Calculated properties

Compound; Space group; Case; Functional; Remark; Result; expt.
GeSc2Te4; No. 119; -; r²SCAN; -; calculated band gap E_g 0.47 eV; -
WZrGe; No. 62; -; SevenNet-0 (machine-learned potential); "doubtful: it relaxed to a cell whose proportions differ from the given one's by over 8%; without LO-TO splitting"; ω_max(Γ) 246 cm⁻¹; -
MoTa3; No. 225; neutral Ta-site vacancy (VTa) (next to 4 Mo and 4 Ta), 32-atom cell, Ta-rich; r²SCAN; -; energy of formation 3.48 eV; -
RbKCuAs; P21/m; -; r2SCAN+SOC; -; "calculated largest energy gap near the Fermi level 1.333 eV; calculated HOMO-LUMO gap 1.333 eV"; -
TlSbSe2; No. 1; As replacing Se (AsSe) (site 2 of 4), 1 in 24; LDA; doubtful: the moment doesn't fit the electron count, so bands are partly filled on this k-mesh; "calculated largest energy gap near the Fermi level 0.405 eV; calculated HOMO-LUMO gap 0.000 eV"; undoped TlSbSe2 (monoclinic, P21): band gap = 0.82 eV (single crystal)
GaV2C; No. 194; -; r²SCAN; -; ΔE_f -0.62 eV/atom; -
Cd3Mg2Te5; No. 119; (100)-oriented surface, 9.2 Å film; HLE17; -; ionisation energy 6.83 eV; -
MgRh2Al; P4/mmm; (110) surface, 10.6 Å film; PBEsol; -; near-Fermi-level density of states (DOS, window half-width ≈ 0.2 eV) 0.403 states/eV per atom; -
CaTi2WO8; C2/m; (100) surface, 3.5 Å film; PET-OMAD-S (machine-learned potential); -; γ_surf 1.60 J/m²; -
Ag2GeTe3; No. 8; -; r²SCAN; -; calculated band gap E_g 0.00 eV; Ag2GeTe3 (phase not stated): band gap = 0.25 eV (electrical)
WNi3; I4/mmm; neutral Ni vacancy (site 1 of 2), 36-atom cell; HSE06; -; near-Fermi-level density of states (DOS, window half-width ≈ 0.4 eV) 0.466 states/eV per atom; -
Ni2PtLa; No. 12; neutral La-site vacancy (VLa) (16-fold site), 36-atom cell; r²SCAN; -; "mean outward displacement of first-shell atoms from the defect site -0.058 Å; largest atomic shift in the host crystal 0.558 Å"; -
Ga3Nb5; No. 140; (101)-oriented surface, 4.5 Å film; PET-OMAD-S (machine-learned potential); -; γ_surf 2.06 J/m²; -
filled skutterudite Fe4YP12; -; Se replacing P (SeP), 8.33% Se; PBEsol; doubtful: the average over energy may be far from the value at the Fermi level itself, and can even change the other way; near-Fermi-level density of states (DOS, window half-width ≈ 0.4 eV) 0.128 states/eV per atom; -
Ga3BaSi; No. 107; neutral Si on the Ga site (SiGa) (4-fold site), 45-atom cell, from the pure elements; PBEsol; -; energy of formation 0.52 eV; -
IrRhCo10Ni2; Pm; -; r²SCAN; doubtful: it includes the strain energy of another functional's geometry; ΔE_f 0.05 eV/atom; -
ReRb2Br6; No. 225; (110)-oriented surface, 11.1 Å film; HISS; not the ground state; calculated band gap E_g 3.48 eV; -
delafossite ScCuO2; R-3m; B substituting for Cu, 1 in 13; MACE-MPA-0 (machine-learned potential); -; ΔE_sub -0.95 eV; -
VCr2Pt8; Immm; (001) surface, 5.8 Å film; r²SCAN; -; magnetization M 0.75 μB/atom; -
r-Al2Ti; -; Ni replacing Ti (NiTi), 1 in 8; r²SCAN; -; ΔE_sub 1.04 eV; -
BiAg3Se4; No. 31; neutral Se-site vacancy (VSe) (site 1 of 3), 32-atom cell; r²SCAN; -; "mean outward displacement of first-shell atoms from the defect site 0.216 Å; largest atomic shift in the host crystal 1.211 Å"; -
Fe10Si; -; (100)-oriented film, about 10 Å thick, with Co for the outermost Fe; optB88-vdW; -; "near-Fermi-level density of states (DOS, window half-width ≈ 0.2 eV) 0.905 states/eV per atom; spin polarization near E_F -17.17 %; largest single-site spin moment (m_max) 2.808 Bohr magnetons"; -
MgMoN2; P63/mmc; Ge substituting for Mo, 5.56% Ge; vdW-DF3-opt1; -; "calculated largest energy gap near the Fermi level 0.843 eV; calculated HOMO-LUMO gap 0.000 eV"; -
NiFe4Hf; No. 216; -; rVV10; doubtful: it includes the strain energy of another functional's geometry; mixing energy relative to HfFe5 and HfNi5 in the F-43m structure 53.27 meV atom⁻¹; -
PdRh4Ti5; No. 123; (110)-oriented surface, 8.2 Å film; r²SCAN; -; "mean nearest-neighbor separation 2.571 Å; film thickness (nucleus to nucleus) 6.927 Å; separation of the closest pair of atoms 2.468 Å"; -
Cd3ZnS3Te; Cm; -; r2SCAN+SOC; -; calculated E_g^dir 0.658 eV; -
Al6PAsSb4; No. 1; neutral P self-interstitial (P_i), 48-atom cell; r²SCAN; -; largest atomic shift in the host crystal 1.457 Å; -
HgCs2ClBr3; No. 71; (100)-oriented surface, 8.2 Å film; BEEF-vdW; -; EA 4.03 eV; -
AuPt2; No. 139; (110)-oriented surface, 7.9 Å film; EAM (force field); -; γ_surf 1.06 J/m²; -
In6Ir4Ba; -; (001)-oriented film, about 10 Å thick (on the ordered crystal's own axes), with Mg for the outermost In; r²SCAN; -; work function Φ 3.16 eV; -
RhPt6Au; P4/mmm; -; r²SCAN; -; near-Fermi-level density of states (DOS, window half-width ≈ 0.4 eV) 1.425 states/eV per atom; -
Ga3InAg4La2; No. 115; Sn replacing In (SnIn), 1 in 4; PBEsol; -; ΔE_sub -0.34 eV; -